Computed values

According to r2SCAN+rVV10, sodium hexachlorohafnate (Na2HfCl6) [P2_12_12_1] has an atomic volume of 25 Å^3/atom.